[DFT-r2SCAN] CrRu4Ga2Al (R-3m): volumetric mass density = 9.64 g/cc, E_compound − E_competing phases = 14 meV atom⁻¹, cohesive energy per atom = 5.10 eV/atom, density of states at the Fermi level = 0.79 per eV per atom
[r²SCAN+U] Li2Co2S3O12 (Pbcn, orthorhombic): largest local moment = 2.64 μB, volume magnetization μ0M = 0.00 T, E(lowest non-FM order) − E(FM) = -3 meV per magnetic atom
[DFT-r2SCAN] Li2Pt5Al intermetallic (Immm, orthorhombic), (100) facet: γ_surf = 1.66 J/m2
[r²SCAN+rVV10] CuCoAuSe3 (copper cobalt gold selenide) (P2_1/c, monoclinic): volumetric mass density = 8.72 g/cc, E_compound − E_competing phases = 55 meV atom⁻¹, cohesive energy per atom = 3.72 eV/atom, density of states at the Fermi level = 0.28 per eV per atom
[DFT-r2SCAN] NaCoAs (P4/nmm): volumetric mass density = 4.98 g/cc, E_compound − E_competing phases = 19 meV atom⁻¹, cohesive energy per atom = 3.22 eV/atom, density of states at the Fermi level = 0.64 per eV per atom
[G0W0@HSE06 with spin-orbit coupling] Hg2TeSe (Cmmm, orthorhombic), start: HSE06: G₀W₀ margin of the topological class = 0.23 eV, E_inv (G0W0, negative for inverted bands) = -0.23 eV, persistent inversion energy in the single-shot GW approximation = -0.23 eV
[r²SCAN+rVV10] La2SnO4 (lanthanum tin oxide) (C2/c, monoclinic): V/N = 17.7 Å3/atom
[r²SCAN+rVV10] LiHg2InS4 (lithium mercury indium sulfide) (I-4, tetragonal), (103) facet: γ_surf = 0.55 J/m2
[DFT-r2SCAN] Ca2RuH6 (calcium ruthenium hydride) (Fm-3m, cubic): compression modulus = 61 GPa
[r²SCAN+rVV10] ZnPdGa2Te5 (P21): ΔHf = -0.34 eV/atom
[r²SCAN+U+rVV10] MnFeO3H (I4_1/a, tetragonal): V/N = 10.0 Å3/atom
[ab initio molecular dynamics (r²SCAN, at a learned potential's melting point)] SmAu4Al6 intermetallic (I4/mmm, tetragonal), temperature: melting, phases: both: solid-phase volume Vs at the calculated Tm (AIMD) = 19.94 Å3/atom
[r²SCAN linear response] LiSr6Cu2O9 (lithium strontium copper oxide) (Immm, orthorhombic): linear-response Curie–Weiss temperature ΘCW = 185 K
[DFT-r2SCAN] Li2BeCl4 (lithium beryllium chloride) (I-42d, tetragonal): volumetric mass density = 1.98 g/cc, E_compound − E_competing phases = 22 meV atom⁻¹, cohesive energy per atom = 3.61 eV/atom
[DFT-r2SCAN] Mn2Pt2AlSi (manganese platinum aluminum silicide) (P2_1/m, monoclinic): V/N = 14.8 Å3/atom
[DFT-r2SCAN] LaAlSi (lanthanum aluminum silicide) (I4_1md, tetragonal): modulus of elasticity in shear = 60 GPa, Young's modulus = 144 GPa